Co6RhIr (P-6m2)
functional: DFT (r2SCAN)
first-neighbor distance r(Co–Co): 2.49 angstrom
Co–Ir nearest-neighbor distance: 2.56 angstrom
Co–Rh nearest-neighbor distance: 2.56 angstrom

Ba$_3$Ga$_4$Al$_4$ (Immm)
functional: DFT (r2SCAN)
Ga–Al nearest-neighbor distance: 2.57 angstrom
Ba–Al nearest-neighbor distance: 3.48 angstrom

Ag$_5$Al$_6$ (Cm)
functional: DFT (r2SCAN)
Ag–Al nearest-neighbor distance: 2.73 angstrom
first-neighbor distance r(Al–Al): 2.74 angstrom

Cs$_2$Na$_2$ZnAs$_2$ (R-3m)
functional: r2SCAN+rVV10
Zn–As nearest-neighbor distance: 2.27 angstrom
Na–As nearest-neighbor distance: 3.21 angstrom
Cs–As nearest-neighbor distance: 3.48 angstrom